* Si dangling bond back-bonded to one Ge, one O and one Si near the interface of HfO2/SiO2 on Si0.75Ge0.25(001) pseudomorphically strained to Si, 0.6 Å into the Si0.75Ge0.25 from interface 1, its upper (001) face against SiO2: hybrid DFT (HSE06) (remark: one site in one model; shallow levels aren't counted) preferred charge state in the p-type limit (Fermi level at the Si0.75Ge0.25 VBM) 1 e, stable charge state at the CBM of Si0.75Ge0.25 0.00 e
* interstitial hydrogen near the interface of a pseudomorphic Si0.75Ge0.25 layer on Si(001), bonded to 2 Si (charge +1) or 1 Si (charge -1), 4.1 Å into Si from interface 1: hybrid DFT (HSE06) (remark: one site in one model; shallow levels aren't counted; its depth differs with its charge) preferred charge state in the p-type limit (Fermi level at the Si0.75Ge0.25 VBM) 1 e, stable charge state at the CBM of Si0.75Ge0.25 -1 e